Calculated properties

Rh(111) (clean), band of the antisymmetric C-H stretch of CH3 bonded to O (2 modes per cell) at the reacting site before the step OMe* → O* + CH3* (earlier: OMe is adsorbed alone), 1.0 nm² cell by rev-vdW-DF2 => average bond length for the stretching mode 1.102 Å
cubic CoSi₂ (space group Fm3̄m, cubic), vacancy-mediated migration of iridium, starting from Ir on Si's site and a vacancy of Si, whose lowest pair has Ir moved to Co's site by optB86b-vdW on r2SCAN geometries (remark: not checked against measurements; an upper bound; a lower path may be missing; activation energies built on it missed their lab check) => migration energy for three-dimensional diffusion 1.95 eV, highest saddle-point energy for solute jumps, relative to the most stable solute–vacancy pair 0.92 eV
reaction HI* → H* + I* on Ru(0001) precovered with 1.3 dmbd per nm², 1.59 nm² cell, dmbd: 2,3-dimethylbutadiene by harmonic transition-state theory on optB88-vdW//rev-vdW-DF2 (remark: the same calculation in rev-vdW-DF2 missed its lab check on clean surfaces' barriers) => log10 k_fwd (s⁻¹) at 200 °C 10.4, log10 k_fwd (s⁻¹) at 300 °C 10.8, log10 k_fwd (s⁻¹) at 400 °C 11.1, log10 of the reverse reaction rate per site in s⁻¹ at unit coverages and 300 °C -7.0
amorphous 1:3:6 indium-gallium-zinc oxide, O atom (bonded to 4 Zn; 3.96 Å from the defect) at interstitial H (charge -1; as H on metal; nearest metals Zn at 1.7 Å, Ga at 1.9 Å, Zn at 2.1 Å, Ga at 2.4 Å and Zn at 2.9 Å) by LAK on r2SCAN geometries (remark: such values missed their lab check; a learned potential made the glass; usually not the lowest form at this charge) => ¹⁷O C_Q 1.32 MHz
TiSi (space group Pnma), Ag on Ti's site, rich limits set by the pure elements or spontaneous vacancies, ignoring other compounds by r2SCAN (remark: not checked against measurements) => dissolution energy of Ag from bulk Ag (Ti-rich) 3.60 eV, dissolution energy of Ag from bulk Ag (Si-rich) 1.99 eV
4H-SiC (space group P63mc), Al on Si's site next to B on Si's site, 4H polytype, charge -1, spin 1/2, on the hexagonal site of Si and the quasi-cubic site of Si, about Cs symmetry, nucleus: Al with 4 C at 1.97 to 2.02 Å, part of the defect, 3.13 Å from the atom with the most spin by PBEsol on HSE06 geometries => quadrupole coupling constant CQ(²⁷Al) -3.39 MHz, spin density integrated over the atom's Voronoi cell 0.009 electrons
perovskite BaZrO3 with 1 C for Zr in 8 formula units, stress-free, space group Cm, pseudocubic axes a ≤ b ≤ c by LDA (remark: the same calculation in r2SCAN+rVV10 missed its lab check; the cell is polar, so this may be a frozen ferroelectric's response) => wavenumber of the soft transverse optical phonon polarised along a 119 cm-1, soft phonon frequency for polarization along b 207 cm-1, soft-mode frequency ωs in the c direction 207 cm-1, Δε_soft/ε_ion along a 0.18, relative weight of the soft mode in the phonon part of the permittivity (E ∥ b) 0.10, fraction of the c-axis ionic permittivity due to the soft mode 0.10
calcium- and hafnium-codoped wurtzite AlN, with 8.33% and 8.33% of cation sites occupied, respectively, (0001) film at -1% biaxial strain, one quasi-random Al40Ca4Hf4N48 cell, uniform polarization reversal through the layered hexagonal structure by LDA (remark: the same calculation in r2SCAN+rVV10 missed its lab check; real films switch at far lower fields) => ideal coercive field from the steepest point of the switching energy profile, forward 33.7 MV/cm, intrinsic coercive field for backward switching, from the steepest slope of the energy path 32.1 MV/cm
α-Al₂O₃, carbon replacing oxygen (C(O)), net spin 1 μB at charge +3 and 0 μB at charge +2 by HSE06 + one-dimensional multiphonon theory (remark: it has rearranged away from the named sites; the repulsion is overstated; such values missed their lab check badly, and real capture can be far faster) => direct multiphonon-emission cross section for valence-band hole capture at 300 K, q = +2 1.3e-21 cm², direct multiphonon-emission cross section for valence-band hole capture at 150 K, q = +2 3.3e-23 cm², direct multiphonon-emission cross section for valence-band hole capture at 450 K, q = +2 8.3e-21 cm², Cp (300 K, direct multiphonon capture, defect charge q = +2 before capture) 1.1e-14 cm³/s, thermal activation energy of σp near 300 K, hole capture by the defect in charge state +2 0.12 eV
diffusion of the pair of substitutional As and a vacancy on Si sites along the Σ3 (111)[1-10] symmetric tilt grain boundary in diamond-cubic Si, charge 0 by DD-PBE0 (remark: not checked against measurements) => energy change on moving the defect from bulk silicon to its segregation site (negative if trapped) -0.12 eV
amorphous 1:4:1 indium-gallium-zinc oxide, O atom (bonded to 1 In, 1 Ga and 1 Zn; 3.35 Å from the defect) at an O vacancy (charge +2; the missing O was bonded to 1 In, 1 Ga and 1 Zn; nearest metals Ga at 2.4 Å, Zn at 2.6 Å, In at 2.6 Å, Ga at 2.8 Å and Ga at 2.9 Å) by LAK on r2SCAN geometries (remark: such values missed their lab check; a learned potential made the glass) => ¹⁷O C_Q 5.18 MHz
GaN, lithium–tin defect pair (Li(Ga)–Sn(Ga)), charge 0, spin 1/2, about C1 symmetry, nucleus: Ga with 4 N at 1.92 to 1.95 Å, 1.95 Å from the atom with the most spin by PBEsol on HSE06 geometries => e²qQ/h for ⁶⁹Ga 9.49 MHz, spin density integrated over the atom's Voronoi cell 0.000 electrons
gaseous TeO2Cl2, name: dichlorodioxotellurium by G0W0@ωB97X-D3(BJ)//ωB97X-D3(BJ) (remark: not checked against measurements) => IE of occupied level 8, numbered from the top with degenerate levels merged 16.3 eV, IE of occupied level 9, numbered from the top with degenerate levels merged 20.3 eV, IE of occupied level 10, numbered from the top with degenerate levels merged 26.7 eV, IE of occupied level 11, numbered from the top with degenerate levels merged 27.2 eV, IE of occupied level 12, numbered from the top with degenerate levels merged 29.5 eV, IE of occupied level 13, numbered from the top with degenerate levels merged 31.2 eV
Cl₂ adsorbed on the clean In₀.₅Ga₀.₅As(110) surface, coverage 0.69 per nm², intact by ωB97M-V//r2SCAN+rVV10 (remark: the same calculation in r2SCAN+rVV10 missed its lab check; the alloy is an ordered stand-in; at best metastable, as a reacted form is lower in r2SCAN+rVV10) => adsorption energy, negative when adsorption is favourable 0.00 eV
monoclinic ZrO2 (space group P21/c), Nb on Zr's site next to a vacancy of O, charge -1, spin 1, on the O site with 4 Zr at a mean 2.21 Å, about C1 symmetry, nucleus: O with 3 Zr at 2.14 to 2.23 Å and 1 Nb at 2.25 Å, 2.25 Å from the atom with the most spin by PBEsol on HSE06 geometries => isotropic ¹⁷O HFCC 1.80 MHz, uniaxial hyperfine constant b of the oxygen-17 nucleus (A∥ = a + 2b) 1.24 MHz, oxygen-17 quadrupole coupling constant (QCC) -1.26 MHz, spin density integrated over the atom's Voronoi cell 0.061 electrons
an O vacancy with added H near the interface of amorphous HfO2 on amorphous InGaZnO4, 6.3 Å into the amorphous InGaZnO4 from interface 1 by HSE06 (remark: one site in one model; the passivant doesn't stay bonded at the defect; its depth differs with its charge; not checked against measurements) => binding energy with respect to atomic H (positive = exothermic binding), q = +1 → +1 3.92 eV